DFT results

r2SCAN predicts that a sulfur atom occupying an oxygen lattice site (S(O)) in orthorhombic ZnMgO₂ [Pmc2₁] (an ordered alloy, on the 2a site with 2 Mg + 2 Zn neighbours at a mean 1.98 Å) has a dNN(S–O) at q = +2 of 1.75 angstrom, a Δr(S) from the lattice site, q = +2 of 0.44 angstrom, a dNN(S–Zn) at q = +1 of 2.26 angstrom and a Δr(S) from the lattice site, q = +1 of 0.10 angstrom.